Computed values

HSE06 hybrid DFT run on Si substituting for C close to the interface of SiO2 with the polar 4H-SiC surfaces, SiC side of interface 1 between Si-face 4H-SiC(0001) and SiO2, depth 6.4 Å, site with bonds to 4 Si (remark: one site in one model; this method missed its lab check) finished: effective correlation energy U (charge +1) = 0.56 eV
DD-PBE0 run on interstitial O2 molecule in amorphous In-Ga-Zn oxide (In:Ga:Zn = 5:1:3), site next to a void, relaxing at q = 0 to triplet O2 with no O–metal bonds (remark: a learned potential made the glass; not checked against measurements, and a related check on crystals missed; one site in one model; includes a lasting rearrangement of the glass) finished: effective correlation energy U = 0.53 eV
HSE06 (relaxed in HSE06) run on oxygen interstitial (O_i) in amorphous In-Zn oxide with In:Zn = 1:2, at a site where it rests at charge 0 as a peroxide ion, with O bonded to Zn at 1.97 Å, Zn at 2.08 Å, and O bonded to In at 2.13 Å, In at 2.23 Å, Zn at 2.42 Å (remark: a learned potential made the glass; not checked against measurements, and a related check on crystals missed; one site in one model) finished: effective correlation energy U = -0.40 eV
DD-PBE0 run on interstitial O in a non-crystalline In-Ga-Zn mixed oxide (In:Ga:Zn = 1:1:2 by moles of metal), site relaxing to an O–O peroxide dimer in the 0 charge state, with neighbors Ga at 1.96 Å and Zn at 2.06 Å on one end, Ga at 1.88 Å and Zn at 1.93 Å on the other (remark: a learned potential made the glass; not checked against measurements, and a related check on crystals missed; a single hole may be bound too weakly; one site in one model) finished: effective correlation energy U = -0.52 eV
HISS run on interstitial H near the interface of Hf0.5Zr0.5O2/SiO2 on Si(001), depth 1.0 Å in Si at interface 1 (top (001) Si face against SiO2), bonded to 2 Si in charge state +1 and to 1 Si in charge state -1 (remark: one site in one model; a lower state of another sort isn't counted; not converged with the cell's size; its depth differs with its charge; the same calculation in HSE06 missed its lab check) finished: effective correlation energy U (charge 0) = -0.75 eV
r2SCAN meta-GGA run on undercoordinated Si site (one dangling bond, three bonds to Si) near the interface of a nitrided SiO2 film with its Si(001) substrate, 1.4 Å deep in Si, measured from interface 1 (remark: one site in one model; the same calculation in HSE06 failed its lab check) finished: effective correlation energy U (charge 0) = 0.89 eV
HSE06 (relaxed in HSE06) run on oxygen interstitial (O_i) in amorphous In-Ga oxide with In:Ga = 1:5, peroxo species when q = 0, r(O–Ga) = 1.93, 2.01 Å and, for the partner atom, r(O′–Ga) = 1.94, 2.18 Å (remark: a learned potential made the glass; not checked against measurements, and a related check on crystals missed; one site in one model) finished: effective correlation energy U = -0.99 eV
HISS run on Ga vacancy near the interface of Al2O3 on GaN(0001), 3.4 Å into GaN from interface 1, Ga-face GaN (0001) / Al2O3, 4-fold N coordination (remark: one site in one model; the same calculation in HSE06 missed its lab check) finished: effective correlation energy U (charge -1) = 0.25 eV
HISS run on substitutional nitrogen impurity (N_O) in amorphous InGaZnO4, O site originally coordinated by Ga (1.89 Å), two Zn (2.07 and 2.15 Å) and In (2.13 Å) (remark: a learned potential made the glass; not checked against measurements, and a related check on crystals missed; a single hole may be bound too weakly; one site in one model) finished: effective correlation energy U = 0.20 eV
HISS run on near-interfacial V_O in an amorphous Al2O3/InGa3Zn2O8 bilayer, both layers amorphous, 2-coordinated site (all Al) in amorphous Al2O3, 1.9 Å away from interface 2 (remark: one site in one model; not converged with the cell's size; a lower structure may be missing; the same calculation in HSE06 missed its lab check) finished: effective correlation energy U (charge +1) = -1.51 eV
HISS run on O-site N in amorphous In-Zn mixed oxide ([In]:[Zn] = 1:3), averaged over sites (remark: a learned potential made the glass; not checked against measurements, and a related check on crystals missed; a single hole may be bound too weakly) finished: effective correlation energy U = -0.03 eV
HISS run on O interstitial defect in amorphous In2O3, at a site where it rests at charge 0 as a peroxide ion, with O bonded to In at 2.13 Å, and O bonded to In at 2.11 Å, In at 2.17 Å (remark: a learned potential made the glass; not checked against measurements, and a related check on crystals missed; a single hole may be bound too weakly; one site in one model; includes a lasting rearrangement of the glass) finished: effective correlation energy U = -0.70 eV
r2SCAN meta-GGA run on N on O's site in amorphous In-Zn oxide (In:Zn = 2:1), at an O site originally bonded to In at 2.09 Å, In at 2.22 Å, In at 2.25 Å, Zn at 2.47 Å (remark: a learned potential made the glass; not checked against measurements, and a related check on crystals missed; a single hole may be bound too weakly; one site in one model; includes a lasting rearrangement of the glass) finished: effective correlation energy U = -1.61 eV
HISS run on interstitial O in a non-crystalline In-Ga-Zn mixed oxide (In:Ga:Zn = 3:1:1 by moles of metal), site relaxing to a peroxide at q = 0, first O: d(O–In) = 2.23, 2.26 Å, second O: d(O–In) = 2.08 Å, d(O–Ga) = 2.14 Å (remark: a learned potential made the glass; not checked against measurements, and a related check on crystals missed; a single hole may be bound too weakly; one site in one model) finished: effective correlation energy U = -1.16 eV
HSE06 hybrid DFT run on hole-induced peroxide defect (self-trapped holes, net charge +2) in amorphous In-Ga-Zn oxide of atomic ratio In:Ga:Zn = 2:1:1, on atoms within a few Å of an O site at the VBM, initial bond lengths O–Zn 1.98 Å and O–In 2.15, 2.17, 2.32 Å (remark: a learned potential made the glass; not checked against measurements, and a related check on crystals missed; a single hole may be bound too weakly; one site in one model; a lower form of another sort isn't counted) finished: effective correlation energy U = -1.22 eV
HSE06 hybrid DFT run on N on O's site in amorphous In-Ga-Zn oxide (In:Ga:Zn = 2:2:1), at an O site originally bonded to In at 2.10 Å, In at 2.11 Å, In at 2.16 Å, In at 2.65 Å (remark: a learned potential made the glass; not checked against measurements, and a related check on crystals missed; a single hole may be bound too weakly; one site in one model) finished: effective correlation energy U = -0.35 eV
r2SCAN meta-GGA run on interstitial O in amorphous In-Ga oxide (In:Ga = 2:1), at a site where it rests at charge 0 as a peroxide ion, with O bonded to In at 2.26 Å, In at 2.35 Å, and O bonded to Ga at 1.93 Å, In at 2.21 Å, In at 2.40 Å (remark: a learned potential made the glass; not checked against measurements, and a related check on crystals missed; a single hole may be bound too weakly; one site in one model; includes a lasting rearrangement of the glass) finished: effective correlation energy U = 0.00 eV
TASK run on O vacancy close to the Al0.25Ga0.75N(0001)/Al2O3 interface, 1.1 Å from interface 1 into the amorphous Al2O3 layer, Ga-polar Al0.25Ga0.75N(0001) in contact with a-Al2O3, site with 2 Al, 1 Ga nearest neighbours (remark: one site in one model; a lower structure may be missing; the same calculation in HSE06 missed its lab check) finished: effective correlation energy U (charge +1) = 0.05 eV
HSE06 (relaxed in HSE06) run on self-trapped holes (a peroxide at charge +2) in amorphous In-Ga-Zn oxide (In:Ga:Zn = 4:2:3), on atoms within a few Å of an O site at the top of the valence band, originally bonded to Zn at 1.90 Å, In at 2.04 Å, In at 2.17 Å (remark: a learned potential made the glass; not checked against measurements, and a related check on crystals missed; one site in one model) finished: effective correlation energy U = -0.78 eV
HISS run on S vacancy near the interface of amorphous SiO2 on single-layer MoS2, depth 1.5 Å in the MoS2 monolayer from interface 2, 3 Mo neighbours (remark: one site in one model; a nearby site is lower; the defect moves or rebonds away from this site; not converged with the cell's size; a broken-symmetry spin state; the same calculation in HSE06 missed its lab check) finished: effective correlation energy U (charge 0) = 1.00 eV, effective correlation energy U (charge -1) = 0.90 eV
HSE06 (relaxed in HSE06) run on O-site N in amorphous Ga-Zn mixed oxide ([Ga]:[Zn] = 1:5), 3-fold O site, pre-defect distances 1.88/1.90 Å to Zn and 1.98 Å to Ga (remark: a learned potential made the glass; not checked against measurements, and a related check on crystals missed; one site in one model; includes a lasting rearrangement of the glass) finished: effective correlation energy U = -0.30 eV
DD-PBE0 run on O-site N in amorphous In-Ga mixed oxide ([In]:[Ga] = 1:2), 3-fold O site, pre-defect distances 1.81/1.86 Å to Ga and 2.06 Å to In (remark: a learned potential made the glass; not checked against measurements, and a related check on crystals missed; a single hole may be bound too weakly; one site in one model) finished: effective correlation energy U = 0.60 eV
TASK run on interstitial H near the interface of pseudomorphic Al0.25Ga0.75N on GaN(0001), 2.7 Å into the GaN from interface 1, the Ga face, (0001), of GaN against Al0.25Ga0.75N, bonded to 1 N at charge +1, bonded to 3 Ga at charge -1 (remark: one site in one model; its depth differs with its charge; the same calculation in HSE06 missed its lab check) finished: effective correlation energy U (charge 0) = -1.94 eV
DD-PBE0 run on N on O's site in amorphous In-Ga-Zn oxide (In:Ga:Zn = 3:2:1), at an O site originally bonded to Ga at 1.88 Å, Ga at 1.89 Å, In at 2.25 Å, In at 2.29 Å (remark: a learned potential made the glass; not checked against measurements, and a related check on crystals missed; a single hole may be bound too weakly; one site in one model) finished: effective correlation energy U = -0.35 eV
TASK run on silicon dangling bond back-bonded to three silicon atoms near the interface of Al2O3 with Si(001), top interface Al2O3/Si(001), no. 1, 0.9 Å on the Si side (remark: one site in one model; the same calculation in HSE06 failed its lab check) finished: effective correlation energy U (charge 0) = 0.62 eV
r2SCAN meta-GGA run on O vacancy in the near-interface region of a SiO2/Si3N4 heterostructure, 2-coordinated site (all Si) in amorphous SiO2, 1.5 Å away from interface 1 (remark: one site in one model; includes a wider rearrangement of the stack; the carrier is trapped on other atoms nearby; not converged with the cell's size; the same calculation in HSE06 missed its lab check) finished: effective correlation energy U (charge +1) = -1.84 eV
HSE06 hybrid DFT run on interstitial O2 molecule in amorphous In-Ga-Zn oxide (In:Ga:Zn = 1:2:1), averaged over sites lining the voids (remark: a learned potential made the glass; not checked against measurements, and a related check on crystals missed) finished: effective correlation energy U = 0.31 eV
HISS run on H_i near the m-HfO2(001)/a-SiO2 interface, m-HfO2 side, d = 4.7 Å from interface 1, q = +1: bonded to 1 O, q = -1: bonded to 3 Hf (remark: one site in one model; the H stays a proton, with its electrons on the stack's own atoms; the same calculation in HSE06 missed its lab check) finished: effective correlation energy U (charge 0) = -2.77 eV
TASK run on near-interfacial V_O in an amorphous HfO2/InGa3Zn2O8 bilayer, both layers amorphous, layer: amorphous InGa3Zn2O8, distance from interface 2: 0.7 Å, bonded atoms: 1 Ga + 1 Hf + 1 Zn (remark: one site in one model; not converged with the cell's size; a lower structure may be missing; the same calculation in HSE06 missed its lab check) finished: effective correlation energy U (charge +1) = -1.57 eV
HISS run on H interstitial (H_i) near the interface, o-Hf0.5Zr0.5O2(100) on a-SiO2, distance to interface 2 = 2.7 Å, in a-SiO2, CN(O) = 1 at q = +1, CN(Si) = 1 and CN(Zr) = 1 at q = -1 (remark: one site in one model; its depth differs with its charge; the same calculation in HSE06 missed its lab check) finished: effective correlation energy U (charge 0) = -4.18 eV
r2SCAN meta-GGA run on substitutional N at the O site in a-InGaZnO with In:Ga:Zn = 2:1:2, where the host O had one 1.96 Å bond to Zn and three bonds to In of 2.10, 2.18 and 2.33 Å (remark: a learned potential made the glass; not checked against measurements, and a related check on crystals missed; a single hole may be bound too weakly; one site in one model; may include the glass's own relaxation; includes a lasting rearrangement of the glass) finished: effective correlation energy U = -0.17 eV
HISS run on interstitial H near the interface of pseudomorphic Si0.75Ge0.25 on Si(001), 1.3 Å into the Si0.75Ge0.25 from interface 1, bonded to 2 Si at charge +1, bonded to 1 Si at charge -1 (remark: one site in one model; its depth differs with its charge; the same calculation in HSE06 missed its lab check) finished: effective correlation energy U (charge 0) = -0.35 eV